Formula, Symmetry, Functional, Result
Zn2SnS4, I-42m, DFT (r2SCAN), distance to the next valence band 0.00 eV
La2Ru2Al3, C2/m, DFT (r2SCAN), volume 20.8 Å³ per atom
MgCoMnO4, #10, r²SCAN+U shifted to the HSE06 gap, refractive index at long wavelengths 2.15; electronic permittivity 4.63; refractive index at 589 nm 2.27; birefringence at long wavelengths 0.231; birefringence at 589 nm 0.293; Abbe number 11
Y4As2TeSe, P2/m, r²SCAN+rVV10, plasma frequency 4.12 eV; rms Fermi velocity 6.72 ×10⁵ m/s; resistivity times mean free path 20.4 ×10⁻¹⁶ Ω m²; lowest plasma frequency 3.54 eV; highest plasma frequency 4.38 eV; resistivity times mean free path along best axis 18.1 ×10⁻¹⁶ Ω m²
FeCo4Ir, #123, DFT (r2SCAN), formation energy -0.05 eV per atom
Gd3Mg3CuIn2, #189, DFT (r2SCAN), nearest neighbours (Mg–Cu) 2.86 Å; nearest neighbours (Mg–In) 2.95 Å; nearest neighbours (Gd–Cu) 3.04 Å
Rb2CmTe3O12, C2/m, hybrid DFT (HSE06), theoretical band gap 1.67 eV
Ca3Zn3Al, #63, DFT (r2SCAN), "electrons per atom (filled shells, Zn 3d) 10; band centre from the Fermi level (filled shells, Zn 3d) -7.41 eV; electrons per atom (filled shells, Al 3p) 3.7; band centre from the Fermi level (filled shells, Al 3p) -1.98 eV"